Simulation summary

## 4H-SiC (P63mc), Ge on Si's site next to a vacancy of C, 4H polytype, charge -2, on the C site with 4 Si at 1.89 Å and the Si site with 4 C at 1.89 to 1.90 Å
r²SCAN results
remark: such values missed their lab check; the frozen core may make Si's shifts 10 to 20% too large
initial-state Si 2p core-level binding energy shift relative to the pristine crystal for an atom 1.8 Å from the defect center: -0.77 eV
initial-state Si 2p core-level binding-energy shift relative to the perfect crystal, averaged over 2 atoms 2.4 Å from the defect center: -1.30 eV
initial-state Si 2p core-level binding energy shift relative to the pristine crystal for an atom 3.0 Å from the defect center: -0.95 eV
initial-state Si 2p core-level binding energy shift relative to the pristine crystal for an atom 3.2 Å from the defect center: -0.93 eV
initial-state Si 2p core-level binding energy shift relative to the pristine crystal for an atom 3.3 Å from the defect center: -0.72 eV
initial-state Si 2p core-level binding energy shift relative to the pristine crystal for an atom 3.7 Å from the defect center: -0.73 eV